Ga-Zn-O in the amorphous phase (Ga:Zn at. ratio 1:2), Zn atom (bonded to 4 O; 3.37 Å from the defect) at interstitial H (charge -1; as H on metal; nearest metals Zn at 1.7 Å, Zn at 1.7 Å, Zn at 2.6 Å, Ga at 2.6 Å and Zn at 3.4 Å) by r2SCAN meta-GGA (remark: not checked against measurements; a learned potential made the glass; usually not the lowest form at this charge; without the cell's charged background, about 0.2 eV higher per unit of positive charge; with the core hole its sign may differ) => initial-state Zn 1s core-level shift (CLS) from the mean Zn binding energy in the defect-free film 0.07 eV, Zn 1s binding energy shift in the initial-state approximation, relative to the same atom without the defect 0.04 eV
amorphous InGaZnO4, Zn atom (bonded to 4 O; 2.91 Å from the defect) at an O vacancy (charge +2; the missing O was bonded to 2 Ga and 1 Zn; nearest metals Zn at 1.8 Å, Ga at 2.2 Å, Ga at 2.3 Å, Zn at 2.9 Å and Zn at 3.4 Å) by r2SCAN meta-GGA (remark: not checked against measurements; a learned potential made the glass; without the cell's charged background, about 0.2 eV higher per unit of positive charge; with the core hole its sign may differ) => initial-state Zn 1s core-level shift (CLS) from the mean Zn binding energy in the defect-free film -0.30 eV, Zn 1s binding energy shift in the initial-state approximation, relative to the same atom without the defect -0.26 eV
Ga-Zn-O in the amorphous phase (Ga:Zn at. ratio 2:1), Zn atom (bonded to 4 O; 2.81 Å from the defect) at interstitial H (charge +1; as a hydroxyl; nearest metals Ga at 2.4 Å, Ga at 2.5 Å, Zn at 2.8 Å, Zn at 2.9 Å and Zn at 3.3 Å) by r2SCAN meta-GGA (remark: not checked against measurements; a learned potential made the glass; includes a lasting rearrangement of the glass; without the cell's charged background, about 0.2 eV higher per unit of positive charge; with the core hole its sign may differ) => initial-state Zn 1s core-level shift (CLS) from the mean Zn binding energy in the defect-free film 0.37 eV, Zn 1s binding energy shift in the initial-state approximation, relative to the same atom without the defect 0.38 eV
amorphous In-Ga-Zn oxide (In:Ga:Zn = 2:2:1), Zn atom (bonded to 4 O; 3.65 Å from the defect) at interstitial H (charge +1; as a hydroxyl; nearest metals In at 2.5 Å, In at 2.7 Å, In at 2.7 Å, In at 2.7 Å and Zn at 2.7 Å) by r2SCAN meta-GGA (remark: not checked against measurements; a learned potential made the glass; includes a lasting rearrangement of the glass; without the cell's charged background, about 0.2 eV higher per unit of positive charge; with the core hole its sign may differ) => initial-state Zn 1s core-level shift (CLS) from the mean Zn binding energy in the defect-free film 0.06 eV, Zn 1s binding energy shift in the initial-state approximation, relative to the same atom without the defect 0.11 eV
Ga-Zn-O in the amorphous phase (Ga:Zn at. ratio 1:5), Zn atom (bonded to 4 O; 3.57 Å from the defect) at an O vacancy (charge +2; the missing O was bonded to 4 Zn; nearest metals Zn at 1.9 Å, Zn at 2.4 Å, Zn at 2.7 Å, Zn at 2.8 Å and Ga at 3.1 Å) by r2SCAN meta-GGA (remark: not checked against measurements; a learned potential made the glass; includes a lasting rearrangement of the glass; without the cell's charged background, about 0.2 eV higher per unit of positive charge; with the core hole its sign may differ) => initial-state Zn 1s core-level shift (CLS) from the mean Zn binding energy in the defect-free film 0.31 eV, Zn 1s binding energy shift in the initial-state approximation, relative to the same atom without the defect 0.13 eV
a-InGaZnO (In:Ga:Zn = 4:2:3), Zn atom (bonded to 5 O; 2.26 Å from the defect) at interstitial H (charge +1; as a hydroxyl; nearest metals Zn at 2.3 Å, Zn at 2.4 Å, Zn at 2.4 Å, In at 2.5 Å and Ga at 3.0 Å) by r2SCAN meta-GGA (remark: not checked against measurements; a learned potential made the glass; without the cell's charged background, about 0.2 eV higher per unit of positive charge; with the core hole its sign may differ) => initial-state Zn 1s core-level shift (CLS) from the mean Zn binding energy in the defect-free film -0.21 eV, Zn 1s binding energy shift in the initial-state approximation, relative to the same atom without the defect 0.32 eV
amorphous In-Ga-Zn oxide (In:Ga:Zn = 1:1:4), Zn atom (with a share of the trapped electrons; neighbours O at 1.92 and 1.97 Å; nearest metal Zn at 2.39 Å; 1.49 Å from the defect) at an O vacancy (charge 0; the missing O was bonded to 4 Zn; nearest metals Zn at 1.5 Å, Zn at 1.8 Å, Zn at 1.9 Å, Zn at 2.8 Å and Zn at 3.3 Å) by r2SCAN meta-GGA (remark: not checked against measurements; a learned potential made the glass; with the core hole its sign may differ) => initial-state Zn 1s core-level shift (CLS) from the mean Zn binding energy in the defect-free film 1.39 eV, Zn 1s binding energy shift in the initial-state approximation, relative to the same atom without the defect 1.29 eV
a-InGaZnO (In:Ga:Zn = 1:1:2), Zn atom (neighbours O at 1.93, 1.94, 1.96 and 2.11 Å; nearest metal Ga at 2.89 Å), melt-quench model no. 4, without defects by r2SCAN meta-GGA (remark: not checked against measurements; a learned potential made the glass) => initial-state Zn 1s core-level shift (CLS) from the mean Zn binding energy in the defect-free film -0.35 eV